Computed values

When Ca1 O6 Sr1 Ti2 (No. 160) is calculated with DFT-PBEsol, the density is 4.543 g/cm³, the mean distance to the nearest neighbour is 2.008 Å, the lattice constant a is 5.471 Å, the lattice constant c is 13.51 Å and the mean distance from the Sr site to its 12 nearest neighbours is 2.746 Å.